We ran r2SCAN on Mg2Hg2SSe3 in P3m1 (on the lattice of Mg2Cd2SSe3) and found that its elastic constant C33 is 85.62 GPa, its elastic constant C44 is 12.70 GPa, its Poisson's ratio (Hill average) is 0.376, its longitudinal speed of sound in a polycrystal is 3.662 km/s, its transverse speed of sound in a polycrystal is 1.634 km/s and its elastic Debye temperature is 183.8 K.
We ran r2SCAN on Rb₃ClBr₂ in P3̄m1 and found that its elastic constant C33 is 20.39 GPa, its elastic constant C44 is 12.06 GPa, its Poisson's ratio (Hill average) is 0.285, its longitudinal speed of sound in a polycrystal is 2.803 km/s, its transverse speed of sound in a polycrystal is 1.537 km/s and its elastic Debye temperature is 149.6 K.
We ran HSE12 on Nb₂Co₃Cu in R3̄m and found that its elastic constant C33 is 425.4 GPa, its elastic constant C44 is 104.6 GPa, its Poisson's ratio (Hill average) is 0.268, its longitudinal speed of sound in a polycrystal is 6.308 km/s, its transverse speed of sound in a polycrystal is 3.550 km/s and its elastic Debye temperature is 504.7 K.
When SrBiPO₆ in P312 is calculated with r2SCAN, the elastic constant C33 is 122.5 GPa, the elastic constant C44 is 43.19 GPa, the Poisson's ratio (Hill average) is 0.300, the longitudinal speed of sound in a polycrystal is 5.511 km/s, the transverse speed of sound in a polycrystal is 2.943 km/s and the elastic Debye temperature is 411.4 K.